Simulation summary

tetragonal Mg4Ag5Sn (#123), (110) face, 9.6 Å film by DFT-PBEsol → density of states N(E) averaged over approximately EF ± 0.2 eV 0.340 states/eV per atom
monoclinic Ni7Al3 (#12) by DFT-r2SCAN → density of states N(E) averaged over approximately EF ± 0.2 eV 0.739 states/eV per atom
2H-VS2 (P63/mmc), sheet, 2 layers by rev-vdW-DF2 → density of states N(E) averaged over approximately EF ± 0.2 eV 0.495 states/eV per atom, near-EF spin polarization -26.64 %, highest spin moment of any atom 0.762 Bohr magnetons
hexagonal Y3ZnGa3Ge2 (#189) by DFT-r2SCAN → density of states N(E) averaged over approximately EF ± 0.2 eV 0.300 states/eV per atom
tetragonal MgSc5Zn4 (#123) by BEEF-vdW → density of states N(E) averaged over approximately EF ± 0.2 eV 1.021 states/eV per atom
monoclinic Au4Ag5In (#12) by DFT-r2SCAN (remark: doubtful) → density of states N(E) averaged over approximately EF ± 0.2 eV 0.237 states/eV per atom
monoclinic Sr2IrGa2 (#12), (010) face, 6.5 Å film by DFT-HSE06 → density of states N(E) averaged over approximately EF ± 0.2 eV 0.368 states/eV per atom
Mg4Co (C2/c), (001) surface, 3.9 Å film by rMS-RPBEl → density of states N(E) averaged over approximately EF ± 0.2 eV 0.637 states/eV per atom, near-EF spin polarization -15.76 %, highest spin moment of any atom 1.470 Bohr magnetons